Calculated properties

formula & case & theory & remark & oxygen K-edge absorption threshold shift ΔE relative to the same atom in the absence of the defect [eV] & O K-edge XAS spectral centroid relative to that of the same atom in the absence of the defect [eV] \\
\hline
amorphous In-Ga-Zn oxide (In:Ga:Zn = 1:4:1) & O atom (neighbours Ga at 1.92 Å (which has 4 O), Zn at 1.95 Å (4 O), Ga at 2.00 Å (5 O), Ga at 2.01 Å (4 O); 2.87 Å from the defect) at an O vacancy (charge 0; the missing O was bonded to 2 Ga; nearest metals Ga at 1.7 Å, Ga at 1.7 Å, Zn at 2.7 Å, Ga at 2.9 Å and Zn at 3.1 Å) & r²SCAN with half a core hole & such values missed their lab check; a learned potential made the glass & -0.34 & 0.03 \\
non-crystalline In-Zn oxide of metal composition In:Zn = 1:1 & O atom (neighbours Zn at 2.10 Å (which has 4 O), In at 2.19 Å (5 O), Zn at 2.21 Å (5 O), In at 2.30 Å (6 O); 2.35 Å from the defect) at an O vacancy (charge +2; the missing O was bonded to 2 In and 2 Zn; nearest metals Zn at 2.1 Å, In at 2.3 Å, Zn at 2.5 Å, In at 3.0 Å and In at 3.6 Å) & r²SCAN with a full core hole & such values missed their lab check; a learned potential made the glass; includes a lasting rearrangement of the glass & -0.14 & -0.42 \\
a-InGaZnO4 (low density, 5.53 g/cc) & O atom (of a hydroxyl; neighbours Zn at 1.96 Å (which has 5 O), Zn at 2.11 Å (5 O), In at 2.26 Å (5 O); H at 0.974 Å; 0.97 Å from the defect) at interstitial H (charge +1; as a hydroxyl; nearest metals Zn at 2.3 Å, Zn at 2.4 Å, In at 2.5 Å, Ga at 2.7 Å and Ga at 3.4 Å) & LAK with a full core hole on r²SCAN geometries & such values missed their lab check; a learned potential made the glass & 2.35 & 0.91 \\
amorphous 4:1:1 indium-gallium-zinc oxide & O atom (neighbours Ga at 1.88 Å (which has 4 O), Ga at 1.96 Å (4 O), Zn at 2.15 Å (3 O), In at 2.16 Å (5 O); 2.33 Å from the defect) at an O vacancy (charge 0; the missing O was bonded to 2 In, 1 Ga and 1 Zn; nearest metals Zn at 1.7 Å, Ga at 2.0 Å, In at 2.4 Å, In at 2.6 Å and Ga at 3.2 Å) & LAK with a full core hole on r²SCAN geometries & such values missed their lab check; a learned potential made the glass & -0.37 & -0.22 \\
non-crystalline Ga-Zn oxide of metal composition Ga:Zn = 5:1 & O atom (of a hydroxyl; neighbours Ga at 1.84 Å (which has 4 O), Ga at 1.95 Å (5 O); H at 0.977 Å; 0.98 Å from the defect) at interstitial H (charge +1; as a hydroxyl; nearest metals Ga at 2.4 Å, Ga at 2.4 Å, Ga at 2.8 Å, Zn at 2.9 Å and Ga at 3.0 Å) & r²SCAN with a full core hole & such values missed their lab check; a learned potential made the glass & 3.07 & 1.27 \\